HSE06 on r²SCAN geometries gives an O atom (bonded to 1 In and 2 Ga at 1.83 to 2.12 Å) in amorphous multicomponent oxide with In, Ga and Zn cations in a mole ratio of 4:1:1 (no defects, quench #5) (remark: such values missed their lab check; a learned potential made the glass) a quadrupole coupling C_Q of ¹⁷O of 4.09 MHz.

HSE gives Al on Si's site next to Be on Si's site in 4H-SiC in P63mc (in its lowest form at each charge) (remark: the spin is unsure; its two charges lie on unlike sites or axes; not checked against measurements) a transition level above the valence band top at a hydrostatic volume change of -1.5% (0/-1) of 0.314 eV, a transition level above the valence band top at a hydrostatic volume change of +1.5% (0/-1) of 0.307 eV, a transition level above the valence band top at -2% biaxial strain in the (001) plane (0/-1) of 0.212 eV, a transition level above the valence band top at +2% biaxial strain in the (001) plane (0/-1) of 0.314 eV, a transition level above the valence band top at -1% strain under uniaxial stress along [100] in the most favourable orientation (0/-1) of 0.227 eV and a transition level above the valence band top at +1% strain under uniaxial stress along [100] in the most favourable orientation (0/-1) of 0.296 eV.

harmonic transition-state theory on RPBE//rev-vdW-DF2 predicts that the bond-breaking step that turns adsorbed CH3CH(CH3)NCHCNCH(CH3)CH3 into adsorbed CH3CH(CH3)NCHCNC(CH3)CH3 plus hydrogen adatom on Co/Si-terminated CoSi2(110) has a log10 of the forward rate constant in s⁻¹ (200 °C) of 0.6, a log10 of the forward rate constant in s⁻¹ (300 °C) of 2.7, a log10 of the forward rate constant in s⁻¹ (400 °C) of 4.2 and a log10 of the backward rate constant in s⁻¹ (300 °C, per site at unit coverages) of 8.0.

r²SCAN on HSE06 geometries predicts that the (v_O + v_O) complex in ZrSiO4 in No. 141 (charge -3, spin 1/2, about C1 symmetry, nucleus: O with 1 Si at 1.62 Å and 2 Zr at 2.11 to 2.28 Å, 2.28 Å from the atom with the most spin) (remark: in a test radical the isotropic part was over 25% off the all-electron value) has an isotropic ¹⁷O hyperfine coupling a of -8.55 MHz and an axial ¹⁷O hyperfine coupling b (A∥ = a + 2b) of -3.87 MHz.

RPBE//r²SCAN+rVV10 predicts that the reaction O-Al(OiPr)2* + H2O → O-Al(OH)(OiPr)* + iPrOH (co-reactant's ligand exchange; following O-H* + Al(OiPr)3 → O-Al(OiPr)2* + iPrOH; the grafted Al is bonded to one O and two OH of the surface) on hydroxylated α-Al2O3(0001) with 15.3 bridging OH/nm² (cell cross-section 1.37 nm² parallel to the surface) (remark: not checked against measurements) has an adsorption energy before reaction (negative if bound) of -0.13 eV, a reaction energy (from the separated reactants to the separated products) of -0.34 eV, a reaction energy (from the separated reactants to the separated products, at the best site found) of -0.42 eV, a reaction energy (from the separated reactants to the adsorbed products, before desorption) of 0.11 eV and a desorption energy of the gaseous product of -0.45 eV.

r²SCAN molecular dynamics predicts that the recoil ejection of WH from the surface of H-modified W(110) (1.2 H nm⁻² added to the bare surface) (outward-normal kick to the whole WH group incl. shared ligands, 10 W-W and 2 H-W bonds to the surface, W 1.10 Å below the highest atom, 0.85 nm² cell, 0 K, single trajectory at 10.74 eV recoil) has a gain in potential energy (at 177.79 fs) of 9.56 eV, a gain in potential energy (at 239.74 fs) of 9.78 eV and a gain in potential energy (at 317.54 fs) of 10.06 eV.

r²SCAN molecular dynamics gives one impact of a neutral 50 eV Ar atom on Si(111) bearing one H on each top Si atom, 5.2 per nm² of these then exchanged for F (perpendicular incidence, target point 0.1 Å from the highest Si, line 0.10 Å from H lying 1.5 Å above the top and 0.10 Å from Si lying at the top, substrate at 0 K, depth zero at the host's highest atom and negative above it) (remark: one trajectory, not a mean) a gain in potential energy (at 23.8 fs) of 9.35 eV, a gain in potential energy (at 31.4 fs) of 11.77 eV, a gain in potential energy (at 107 fs) of 20.47 eV, a gain in potential energy (at 224 fs) of 16.11 eV, a gain in potential energy (at 290 fs) of 14.26 eV and a gain in potential energy (at 345.5 fs) of 12.43 eV.

harmonic transition-state theory on r²SCAN+rVV10//rev-vdW-DF2 gives the reaction Ru(chd)(CO)3* → Ru(chd)(CO)2* + CO* on Ru(10-15) precovered with 5.9 O per nm² (1.69 nm² cell, chd: 1,3-cyclohexadiene) (remark: the same calculation in rev-vdW-DF2 missed its lab check on clean surfaces' barriers; a ligand is bound by another atom than usual; the layer rearranges into a higher form than its reference, and a lower one may exist; an adsorbed state may be short-lived; the search may have missed a lower arrangement of the layer; may be too fast, as any rise to the separated fragments isn't counted) a log10 of the forward rate constant in s⁻¹ (200 °C) of 11.7, a log10 of the forward rate constant in s⁻¹ (300 °C) of 11.9 and a log10 of the forward rate constant in s⁻¹ (400 °C) of 12.0.